{"formula": "Hf2ZrGe2", "sg": "P4/mbm", "xc": "r2SCAN meta-GGA", "shear modulus [GPa]": 89, "Young's modulus [GPa]": 220}
{"formula": "Zn2SnO4", "sg": "R-3", "xc": "r2SCAN+rVV10", "shear modulus [GPa]": 37, "Young's modulus [GPa]": 98}
{"formula": "olivine-type Ca2SiS4", "xc": "r2SCAN meta-GGA", "shear modulus [GPa]": 21, "Young's modulus [GPa]": 54}
{"formula": "Zn3In2Te6", "sg": "C2", "xc": "r2SCAN+rVV10", "shear modulus [GPa]": 20, "Young's modulus [GPa]": 51}
{"formula": "TiMnB3", "sg": "Cmcm", "xc": "r2SCAN meta-GGA", "shear modulus [GPa]": 231, "Young's modulus [GPa]": 525}
{"formula": "InMoO4", "sg": "Cmmm", "xc": "r2SCAN+rVV10", "shear modulus [GPa]": 86, "Young's modulus [GPa]": 228}
{"formula": "GdMgTl2", "sg": "P4/mmm", "xc": "r2SCAN meta-GGA", "shear modulus [GPa]": 33, "Young's modulus [GPa]": 83}
{"formula": "In31TiO32", "sg": "I4mm", "xc": "r2SCAN meta-GGA", "shear modulus [GPa]": 26, "Young's modulus [GPa]": 70}
{"formula": "ZrFe4Si2", "sg": "Pnnm", "xc": "r2SCAN meta-GGA", "shear modulus [GPa]": 76, "Young's modulus [GPa]": 194}
{"formula": "arsenopyrite-type FeSbS", "xc": "r2SCAN meta-GGA", "shear modulus [GPa]": 105, "Young's modulus [GPa]": 247}
{"formula": "K4MgBr6", "sg": "R-3c", "xc": "r2SCAN+rVV10", "shear modulus [GPa]": 11, "Young's modulus [GPa]": 27}
{"formula": "AgHg2InSe4", "sg": "I-4", "xc": "r2SCAN+rVV10", "shear modulus [GPa]": 12, "Young's modulus [GPa]": 35}